Computed values

| formula | space group | case | theory | remark | volume [Å³ per atom] |
|---|---|---|---|---|---|
| Ta$_2$ZrMoP$_4$ | P3m1 | - | PET-MAD-S 1.6 (machine-learned potential) | - | 16.0 |
| NiSbO$_2$ | C222$_1$ | uniaxial [100] strain of +1% | MACE-MPA-0 (machine-learned potential) | doubtful: it relaxed to a cell whose proportions differ from the given one's by over 8% | 16.1 |
| Cd$_3$AlB$_8$ | P6/mmm | - | LDA | - | 10.0 |
| GdSbO$_4$ | P2/c | - | CHGNet 0.3.0 (machine-learned potential) | - | 13.7 |
| CsYMgSe$_3$ | Cmcm | - | r²SCAN | - | 31.9 |
| Ga$_3$AsSb$_2$ | P3m1 | - | PET-OMat-S (machine-learned potential) | - | 28.0 |
| ScCu5S | P4/mmm | - | HSE06 | - | 14.9 |
| NaScSe$_2$ | I-42d | - | PET-OMat-S+D3(BJ) (machine-learned potential) | doubtful: it relaxed to a cell whose proportions differ from the given one's by over 8% | 27.0 |